[PBE+D3] Sn4SSe7 (Pm), sheet, 1 layer (remark: doubtful): conduction band minimum below the vacuum level = 5.31 eV
[DFT-PBE] cubic Laves phase SrPt₂, gold at the platinum position, 1 in 16: substitution energy = 0.41 eV
[DFT-PBE] zinc blende mercuric selenide (F4̄3m), (110) surface plane, 6.7 Å film: calculated band gap = 0.66 eV [experimental value: bulk HgSe (F-43m): band gap 0.0 eV (zero-gap material)]
[PBEsol+D3(BJ)-ATM] Ru3Rh (Pm-3m): shear sound speed (polycrystalline) = 4.262 km/s, Debye temperature derived from elastic moduli = 595.1 K
[r²SCAN+rVV10] GeBiSbTe₄ (R3m), nanosheet, 2 layers (remark: doubtful): conduction band minimum below the vacuum level = 4.12 eV
[PBE+D3(BJ)] calcium fluoride (Pnma), (010) surface plane, 3.6 Å film: conduction band minimum below the vacuum level = 1.73 eV
[HSE06@PBE] MgCd2SeTe2 (P3m1): calculated band gap = 1.48 eV
[DFT (r2SCAN)] TiNbGe₂ (Cmmm) (remark: doubtful: it includes the strain energy of another functional's geometry): formation energy from the elements = -0.35 eV/atom
[PBEsol+D3(BJ)] Sn₃S₅Se (R3), nanosheet, 3 layers (remark: doubtful): IP = 6.56 eV
[DFT-PBE] CaFeCoP₂ (I4̄m2): mean atomic volume = 14.3 Å^3/atom
[HSE06@PBE] ZrSi₂N₄ (Imma): calculated band gap = 1.61 eV
[PBEsol+D3] Mg₆SiGe₂ (Immm): formation energy from the elements = -0.26 eV/atom
[DFT (LDA)] 2H-tin(IV) sulfide, nanosheet, 3 layers: conduction band minimum below the vacuum level = 5.55 eV [experimental value: SnS2 (P-3m1): electron affinity 4.16 eV (single crystal, 300 K, slight surface contamination, possible band bending, XPS and IPES)]
[DFT-PBEsol] B2 MnRh: net magnetization = 2.02 μB/atom
[MACE-MPA-0 (machine-learned potential)] Nb₆CdIn (Pm3̄): Voigt–Reuss–Hill shear modulus = 54.30 GPa, isotropic Young's modulus in the Voigt–Reuss–Hill (VRH) scheme = 141.0 GPa, maximum phonon frequency at Γ (simulation cell) = 135.5 cm^-1, isotropic Poisson ratio (VRH) = 0.299, vL (polycrystal) = 4.668 km/s, shear sound speed (polycrystalline) = 2.500 km/s
[PBE0@PBE] Ba₂LaSbO₆ (C2/m), (010) surface plane, 9.1 Å film: calculated band gap = 4.31 eV